DFT results

Crystal	System	Method	z(Rh) − z(top atoms of clean surface) [Å]	off-site displacement of Rh [Å]	Shortest Rh–Si distance [Å]	Bader net atomic charge Q(Rh) [e]	Largest shift in a host atom's position [Å]
Rh substituting for one Ti atom 0.6 Å beneath the Si/Ti-terminated (131) surface of C54 TiSi2	axes a < b < c	rev-vdW-DF2	-0.84	0.23	2.45	-0.88	0.14